transition-state theory on RPBE with r2SCAN+rVV10's prefactor gives a single Co adatom on Cu(100) with 0.25 ML Ge substituted into the top layer (remark: not checked against measurements; the adatom is metastable, as it's lower once it enters or rearranges the surface; the added element's arrangement is assumed; the prefactor is assumed, and may be tenfold off) a Γex per path for adatom exchange with a surface atom at 25 °C of 4e+09 s⁻¹, a Γex per path for adatom exchange with a surface atom at 100 °C of 1.6e+10 s⁻¹, a Γex per path for adatom exchange with a surface atom at 250 °C of 8.2e+10 s⁻¹ and a Γex per path for adatom exchange with a surface atom at 400 °C of 2e+11 s⁻¹.